H-covered diamond(111), reaction H* → H(g) (desorption of a radical) at a surface C atom, 0.88 nm² cell
functional: rev-vdW-DF2//r2SCAN+rVV10
remark: not checked against measurements
desorption energy (E_des): 4.55 eV

β2(2×4) GaAs (001) slab with an otherwise bare surface, reaction Ga(CH3)2* → GaCH3* + CH3(g) (desorption of a radical) at a surface As atom at the trench's edge, 2.55 nm² slab cell
functional: HSE06-D3(BJ)//r2SCAN+rVV10
remark: not checked against measurements; includes a rearrangement of the surface
desorption energy (E_des): 3.14 eV

AlN(0001) with H background coverage around the reaction site, reaction C2H5* → C2H5(g) (desorption of a radical) at a surface Al atom, fractional H surface coverage 0.75, Al-H at a neighbouring site, slab supercell with 1.00 nm² surface area per side
functional: HSE06-D3(BJ)//r2SCAN+rVV10
remark: not checked against measurements
desorption energy (E_des): 3.93 eV

otherwise bare InP(001)(2×4) mixed-dimer surface, reaction CH3* → CH3(g) (desorption of a radical) at a surface In atom, with a bare neighbouring P atom, 2.77 nm² surface cell
functional: HSE06-D3(BJ)//r2SCAN+rVV10
remark: not checked against measurements
desorption energy (E_des): 1.13 eV

otherwise H-covered AlN(0001)-2×2 with N adatoms, reaction Cl* → Cl(g) (desorption of a radical) at a surface Al atom, 1.00 nm² cell
functional: ωB97M-V//r2SCAN+rVV10
remark: not checked against measurements
desorption energy (E_des): 5.95 eV

otherwise H-covered 4H-SiC(000-1) with bilayer steps, reaction SiH3* → SiH3(g) (desorption of a radical) at a surface Si atom at a step's edge, a neighbouring Si bears H, 2.62 nm² cell
functional: r2SCAN+rVV10
remark: not checked against measurements
desorption energy (E_des): 3.03 eV

4H-polytype SiC(0001) otherwise covered by H, reaction Cl* → Cl(g) (desorption of a radical) at a surface Si atom, neighbouring Si atom carrying H, lateral cell area 0.98 nm²
functional: ωB97M-V//r2SCAN+rVV10
remark: not checked against measurements
desorption energy (E_des): 5.12 eV